Calculated properties

With DFT-r2SCAN, we obtain for the InSiSe3(0001) surface (space group P-31m, No. 162) an E_surf of 0.03 J/m2.
Calculations on the (010) surface of InF3 (space group Cmcm) with DFT-r2SCAN yield an E_surf of 0.51 J/m2.
Calculations on the BiZr4Te3(21-30) surface (space group P-6m2, No. 187) with r²SCAN+D4 yield an E_surf of 1.17 J/m2.
With r²SCAN+rVV10, we obtain for the BaSrTi2O6(110) surface (space group P4/mmm, No. 123) an E_surf of 1.49 J/m2.
With r²SCAN+rVV10, we obtain for the Li3Sb17S27(001) surface (space group P1, No. 1) (another cut) (remark: may be polar) an E_surf of 0.32 J/m2.
Calculations on the (10-17) surface of NaYO2 (space group R-3m) with DFT-r2SCAN yield an E_surf of 0.90 J/m2.
Calculations on the (111) surface of ScNi2Ga (space group Fm-3m) (no spin) with r²SCAN+rVV10 yield an E_surf of 1.99 J/m2.
Calculations on the Nb7P4(20-1) surface (space group C2/m, No. 12) with DFT-r2SCAN yield an E_surf of 2.15 J/m2.
Calculations on the (11-20) surface of PbSi4Te4Se (space group R3m) with r²SCAN+rVV10 yield an E_surf of 0.48 J/m2.
Calculations on the (001) surface of GaSn2Sb (space group I-42d) with r²SCAN+rVV10 yield an E_surf of 0.69 J/m2.
With DFT-r2SCAN, we obtain for the FeNiPt2(111) surface (space group P4/mmm, No. 123) an E_surf of 1.90 J/m2.
With DFT-r2SCAN, we obtain for the Aurivillius-phase BaBi2Ta2O9(105) surface (space group I4/mmm, No. 139) (remark: may be polar) an E_surf of 1.27 J/m2.